Computed values

Within r²SCAN, Cr3Te2S2 (C2/m, no. 12) is found to have a magnetic moment of 1.4 μB/atom.